## EuPbTe2 in P4/mmm
r2SCAN+rVV10 results
electric field gradient Vzz at Pb: 1.55 ×10²¹ V/m²
quadrupole asymmetry parameter for lead: 0.06
electric field gradient Vzz at Eu: 0.90 ×10²¹ V/m²
quadrupole asymmetry parameter for europium: 0.03
Eu NQCC (absolute value): 19.7 MHz
maximum europium nuclear quadrupole resonance (NQR) frequency: 5.91 MHz